DFT results

1. Zn$_{16}$Al$_{16}$O$_{15}$N$_{16}$S (space group No. 8): r²SCANh calculated bandgap 3.1 eV
2. B19 MoIr (space group Pmma): r2SCAN calculated bandgap 0.0 eV; vs experiment: band gap 0 eV (a metal, no gap)